crystal; space group; system; theory; remark; workfunction [eV]
ZnPdYb; -; (001)-oriented film, approximately 8 Å thick; TM; -; 2.82
Zr2WSi2; P4/mbm; (100) surface, 13.3 Å film; r²SCAN+SOC; -; 3.89
hexagonal AlCuZr (11-20) surface; P-6m2, no. 187; 6.3 Å slab; PBEsol; -; 4.23
cubic IrV3 (110) surface; Fm-3m, no. 225; 4.2 Å slab; PBEsol; -; 4.72
Ti4FeRh; P4/mmm; (101) surface, 11.4 Å film; HSE06; -; 3.28
Nb5Te4; I4/m; (110) surface, 7.3 Å film; r²SCAN+SOC; -; 3.78
monoclinic Hf2Te (100) surface; C2/m, no. 12; 7.5 Å slab; r2SCAN; -; 3.98
RuMoGe; -; (11-20)-oriented film, thickness: approx. 8 Å, indexing: ordered cell; r2SCAN; -; 4.66
tetragonal Ni2NpGe2 (100) surface; I4/mmm, no. 139; 6.0 Å slab; rVV10; not the ground state; 4.22
tetragonal CuPt2Ti (110) surface; P4/mmm, no. 123; 4.6 Å slab; r2SCAN; -; 4.71
cubic PdSrSi (001) surface; P2_13, no. 198; 6.5 Å slab; SCAN+rVV10; -; 3.38
Ni4CoFe5; -; (110)-oriented film, film thickness ca. 8 Å, Miller indices {310} referred to the underlying tetragonal lattice; r2SCAN; -; 4.14
ordered Hf0.25Zr0.25Ti0.5Se2; -; 2D slab; LDA; -; 5.56
GaIn2Mg3; -; (010)-oriented film, ~14 Å thick ({110} of the parent tetragonal lattice), outermost Ga replaced by Al; PBEsol; -; 3.91
Nb8V2Mo; -; (100) film, about 8 Å thick (on the ordered crystal's own axes); optB88-vdW; -; 4.15
orthorhombic Ni2CoTe2 (010) surface; Ibam, no. 72; 10.4 Å slab; HISS; -; 4.82